| crystal | case | theory | remark | result |
|---|---|---|---|---|
| adsorbate-free Ir(111) surface | ordered monolayer of the thiol C6H6S (R-SH → RS* + ½ H2, R = phenyl), 3.93 molecules per nm², 2 per cell | BEEF-vdW on rev-vdW-DF2 geometries | this kind of calculation missed its lab check; such changes were mostly too negative | work-function modification Δϕ due to the coating -1.72 eV |
| In-Ga-Zn oxide (amorphous, 3:1:1 metal atomic ratio) | O atom (bonded to 2 In and 1 Ga; 2.80 Å from the defect) at interstitial H (charge -1; as H on metal; nearest metals Zn at 1.6 Å, In at 2.0 Å, In at 2.7 Å, Ga at 3.1 Å and In at 3.4 Å) | DFT-r2SCAN | such values missed their lab check; a learned potential made the glass; usually not the lowest form at this charge | C_Q (e²qQ/h) of ¹⁷O 5.13 MHz; EFG asymmetry parameter η 0.24 |
| wurtzite AlN with 8.33% Mg and 8.33% Si on the cation sublattice | (0001) film at 0% biaxial strain, one quasi-random Al40Mg4Si4N48 cell, uniform polarization reversal through the layered hexagonal structure | DFT-PBEsol | not checked against measurements | barrier height for polarization switching 382.4 meV per formula unit; energy of the polarization-reversed state with respect to the starting state, for a fixed dopant arrangement 2.0 meV per formula unit; P$_s$ = ΔP/2 along the c axis 134.0 μC/cm² |
| Rh(hfac)(CO)2 adsorbed on Rh(111) precovered with 15.9 Zn per nm² | 1.57 nm² cell, hfac: hexafluoroacetylacetonate | rev-vdW-DF2 | - | nearest surface Zn distance from adsorbate Rh 2.76 Å; nearest surface Zn distance from adsorbate O 2.03 Å; nearest surface Zn distance from adsorbate C 2.20 Å; d(Rh–C) in the adsorbate 1.86 Å; longest C-O bond length in the adsorbate 1.42 Å; longest Rh-O bond length in the adsorbate 2.09 Å |
| In-Ga-Zn oxide (amorphous, 2:3:1 metal atomic ratio) | Ga atom (bonded to 4 O; 2.40 Å from the defect) at an O vacancy (charge +2; the missing O was bonded to 1 In, 2 Ga and 1 Zn; nearest metals In at 2.0 Å, Ga at 2.0 Å, Zn at 2.2 Å, Ga at 2.4 Å and Ga at 3.4 Å) | LAK on r2SCAN geometries | such values missed their lab check; a learned potential made the glass; includes a lasting rearrangement of the glass; the sign means little, as η is near 1 | ⁷¹Ga quadrupolar coupling constant C_Q -10.6 MHz |
| amorphous indium zinc oxide with an atomic In:Zn ratio of 1:5 | O atom (bonded to 1 In and 3 Zn; 3.09 Å from the defect) at interstitial H (charge -1; as H on metal; nearest metals Zn at 1.6 Å, Zn at 1.9 Å, Zn at 2.1 Å, Zn at 3.0 Å and Zn at 3.1 Å) | LAK on r2SCAN geometries | such values missed their lab check; a learned potential made the glass; usually not the lowest form at this charge | C_Q (e²qQ/h) of ¹⁷O -2.53 MHz |
| amorphous gallium zinc oxide with an atomic Ga:Zn ratio of 5:1 | O atom (bonded to 3 Ga; to 4 Ga without the defect; 3.52 Å from the defect) at an O vacancy holding two H (charge +2; as one H on metal and a hydroxyl; the missing O was bonded to 3 Ga; nearest metals Ga at 1.6 Å, Ga at 2.6 Å, Ga at 3.0 Å, Ga at 3.3 Å and Ga at 3.3 Å) | LAK on r2SCAN geometries | such values missed their lab check; a learned potential made the glass | C_Q (e²qQ/h) of ¹⁷O 4.03 MHz |
| hexagonal gallium(III) nitride | lithium–scandium complex ($\mathrm{Li_{Ga}}$–$\mathrm{Sc_{Ga}}$), charge 0, spin 1, about Cs symmetry, nucleus: Ga with 4 N at 1.89 to 1.97 Å, 3.29 Å from the atom with the most spin, mean of 2 alike | PBEsol on HSE06 geometries | the isotropic part lacks core polarization | gallium-69 contact hyperfine constant -13.7 MHz; ⁶⁹Ga anisotropic hyperfine parameter b (A∥ = a + 2b) 0.59 MHz |